Simulation summary

ZrSc6S8 [Fm-3m, #225] was studied in phonons alone in r²SCAN, at 300 K, where its mean free path of electrons at 300 K in r2SCAN, with any correction for spin-orbit coupling equals 2.6 nm and its phonon-limited resistivity at 300 K equals 59.10 μΩ cm.

Within phonons alone in r²SCAN, at 300 K, Sc4GeS3 [I4/mmm, #139] is found to have a mean free path of electrons at 300 K in r2SCAN, with any correction for spin-orbit coupling of 7.3 nm and a phonon-limited resistivity at 300 K in r2SCAN, with any correction for spin-orbit coupling of 21.86 μΩ cm.

Within phonons alone in r²SCAN, at 300 K, ZnPdY [P-62m, #189] is found to have a mean free path of electrons at 300 K in r2SCAN, with any correction for spin-orbit coupling of 3.2 nm and a phonon-limited resistivity at 300 K in r2SCAN, with any correction for spin-orbit coupling of 56.41 μΩ cm.

MAX-phase GaV2C was studied in phonons alone in r²SCAN, at 300 K, where its mean free path of electrons at 300 K in r2SCAN, with any correction for spin-orbit coupling equals 5.8 nm and its phonon-limited resistivity at 300 K equals 21.81 μΩ cm.

Within the Boltzmann equation for a metal (on r²SCAN's electron-phonon coupling, with PBEsol's spin-orbit correction), Sc3Zr2Sb3 [P63/mcm] is found to have a mean free path of electrons at 300 K in r2SCAN, with any correction for spin-orbit coupling of 7.6 nm, a phonon-limited resistivity at 300 K of 31.86 μΩ cm, a resistivity at 300 K of a square wire 8 nm wide in r2SCAN, with any correction for spin-orbit coupling of 28.1 μΩ cm, a Drude lifetime of the electrons at 300 K in r2SCAN, with any correction for spin-orbit coupling of 17.2 fs, a ratio of the highest to the lowest resistivity by direction in r2SCAN, with any correction for spin-orbit coupling of 2.09 and a phonon-limited resistivity at 300 K along the best direction in r2SCAN, with any correction for spin-orbit coupling of 20.80 μΩ cm.

Within phonons alone in r²SCAN, at 300 K, Mo2Ti2C3 [C2/m, #12] is found to have a mean free path of electrons at 300 K in r2SCAN, with any correction for spin-orbit coupling of 7.5 nm and a phonon-limited resistivity at 300 K of 21.45 μΩ cm.

Mo7Ta [Immm, #71] was studied in the Boltzmann equation for a metal (on r²SCAN's electron-phonon coupling, with PBEsol's spin-orbit correction), where its mean free path of electrons at 300 K in r2SCAN, with any correction for spin-orbit coupling equals 15.1 nm, its phonon-limited resistivity at 300 K in r2SCAN, with any correction for spin-orbit coupling equals 6.47 μΩ cm, its resistivity at 300 K of a square wire 8 nm wide in r2SCAN, with any correction for spin-orbit coupling equals 15.2 μΩ cm, its Drude lifetime of the electrons at 300 K in r2SCAN, with any correction for spin-orbit coupling equals 15.5 fs, its ratio of the highest to the lowest resistivity by direction equals 1.28 and its phonon-limited resistivity at 300 K along the best direction equals 5.90 μΩ cm.

Nb3GaC [Cmcm] was studied in phonons alone in r²SCAN, at 300 K, where its mean free path of electrons at 300 K in r2SCAN, with any correction for spin-orbit coupling equals 4.2 nm and its phonon-limited resistivity at 300 K in r2SCAN, with any correction for spin-orbit coupling equals 49.01 μΩ cm.

Within phonons alone in r²SCAN, at 300 K, Ti2InN [P63/mmc] is found to have a mean free path of electrons at 300 K in r2SCAN, with any correction for spin-orbit coupling of 6.7 nm and a phonon-limited resistivity at 300 K in r2SCAN, with any correction for spin-orbit coupling of 33.65 μΩ cm.

Within phonons alone in r²SCAN, at 300 K, Mo3Nb [Fm-3m, #225] is found to have a mean free path of electrons at 300 K in r2SCAN, with any correction for spin-orbit coupling of 13.9 nm and a phonon-limited resistivity at 300 K in r2SCAN, with any correction for spin-orbit coupling of 5.71 μΩ cm.

Within phonons alone in r²SCAN, at 300 K, Zn3Sr4Ge [Pmm2, #25] is found to have a mean free path of electrons at 300 K in r2SCAN, with any correction for spin-orbit coupling of 4.9 nm and a phonon-limited resistivity at 300 K of 60.89 μΩ cm.

Within the Boltzmann equation for a metal (on r²SCAN's electron-phonon coupling, with PBEsol's spin-orbit correction), AgReHf2 [P4/mmm, #123] is found to have a mean free path of electrons at 300 K in r2SCAN, with any correction for spin-orbit coupling of 4.4 nm, a phonon-limited resistivity at 300 K in r2SCAN, with any correction for spin-orbit coupling of 31.64 μΩ cm, a resistivity at 300 K of a square wire 8 nm wide in r2SCAN, with any correction for spin-orbit coupling of 31.4 μΩ cm, a Drude lifetime of the electrons at 300 K in r2SCAN, with any correction for spin-orbit coupling of 8.5 fs, a ratio of the highest to the lowest resistivity by direction of 1.56 and a phonon-limited resistivity at 300 K along the best direction of 24.06 μΩ cm.